With DFT (r2SCAN), we obtain for Ti<sub>5</sub>Pd<sub>4</sub>Pt in No. 123 a magnetic moment of 0.00 μB/atom. With r2SCAN+rVV10 shifted to the HSE06 gap, we obtain for ammonium hexachloropalladate in No. 14 a calculated onset above band gap of 0.47 eV, an onset of direct absorption at 10 per μm of 2.94 eV, a direct absorption at 589 nm of 0.00 per μm and an efficiency of an ideal solar cell 0.5 μm thick by direct absorption of 9.4 %.